Calculated properties

| compound | space group | system | method | result |
|---|---|---|---|---|
| RbCrVCl6 | P-31c, #163 | - | r2SCANh | largest spin moment on one atom 3.048 μB |
| Ta3Pd2 | I4/mmm, #139 | +3% biaxial strain parallel to (100), zero out-of-plane strain | GGA-PBEsol | density of states within about 0.2 eV of the Fermi level 0.719 states/eV per atom; energy relative to the unstrained cell 37.18 meV/atom; mean in-plane stress, positive in tension 11.67 GPa |
| In2PbFeCl6 | R-3, #148 | - | GGA-PBEsol | spin polarisation near the Fermi level -100 %; largest spin moment on one atom 3.413 μB |
| In3B5N5P3 | P3m1, #156 | - | vdW-DF3-opt1 | density of states within about 0.4 eV of the Fermi level 0.318 states/eV per atom |